Simulation summary

CdLi$_2$I$_4$ (P$\bar{4}$2m, #111) (biaxial ε$_∥$ = +1.2%, (001) plane) was studied in r2SCAN+D3(BJ)-ATM, where its lowest zone-center optical phonon frequency (negative if imaginary) equals 39.80 1/cm, its average ε$_∞$ equals 3.532, its direction-averaged n(0) equals 1.879 and its linear birefringence (e-ray index minus o-ray index) equals -0.005.
Zr3TiS8 (P1) was studied in DFT (r2SCAN), where its formation energy from the elements equals -1.66 eV atom⁻¹.
Ga$_3$PtBa (I4mm, #107) was studied in DFT (PBEsol), where its density of states N(E) averaged over approximately E$_F$ ± 0.2 eV equals 0.487 states/eV per atom, its polycrystalline shear modulus in the Voigt-Reuss-Hill approximation equals 31.05 GPa, its Young's modulus (Voigt–Reuss–Hill average) equals 81.48 GPa, its C$_{11}$ equals 111.1 GPa, its C$_{12}$ equals 36.12 GPa and its C$_{13}$ equals 61.49 GPa.
Within PET-OMAD-S (machine-learned potential), CdBeSi$_2$As$_4$ (I$\bar{4}$, #82) (remark: without LO-TO splitting) is found to have a highest optical phonon frequency at Γ of 489 1/cm.